DFT results

formula & system & method & remark & reaction energy E$_{rxn}$, non-interacting separate adsorbates [eV] \\
\hline
reaction Zr(CH3CH(CH2)CH3)Cl3* → Zr(CH3C(CH2)CH3)Cl3* + H* on Al-terminated D023-ZrAl3(110) & - & RPBE//rev-vdW-DF2 & this method puts whole depositions too far uphill & 0.19 \\
the reaction CH3OH* + Cl* → CH3O* + HCl* on Rh(211) precovered with 5.6 Cl per nm² & 1.07 nm² cell & rev-vdW-DF2 & not checked against measurements & 0.89 \\